Computed values

TPSSh run on tetragonal InMgBr2Cl in P4/mmm, No. 123 finished: calculated energy gap = 3.40 eV